First-principles data

[HSE06] (Li, Ta)-codoped w-GaN with Li on 16.7% and Ta on 16.7% of cation sites, zero stress, one Ga32Li8Ta8N48 special quasirandom structure (SQS), single-domain (remark: not checked against measurements): elastic constant C11 = 249 GPa, elastic constant C12 = 107 GPa, elastic constant C13 = 79 GPa, elastic constant C33 = 176 GPa, elastic constant C44 = 76 GPa
[r2SCAN+rVV10] wurtzite AlN with Mg on 25% of the cation sites and Hf on 25% of the cation sites, with the dopants filling adjacent basal planes in turn, stress-free, Al24Mg12Hf12N48 cell, single domain (remark: not checked against measurements): elastic constant C11 = 279 GPa, elastic constant C12 = 113 GPa, elastic constant C13 = 119 GPa, elastic constant C33 = 242 GPa, elastic constant C44 = 67 GPa